| Crystal | System | Functional | Remark | Ta-Br distance in the transition state (breaking bond) [Å] | Magnitude of the transition state's imaginary frequency (rigid slab) [cm-1] | Net Bader charge on the adsorbate in the transition state [e] | Zero-point correction to the forward barrier [eV] |
|---|---|---|---|---|---|---|---|
| TaBr5* → TaBr4* + Br* on TaSi2(10-12), Si-terminated, 3.9 N(CH3)2 nm⁻² precoverage | slab cell with a surface area of 1.53 nm² | rev-vdW-DF2 | the surface itself rearranges | 3.20 | 54 | -0.65 | -0.01 |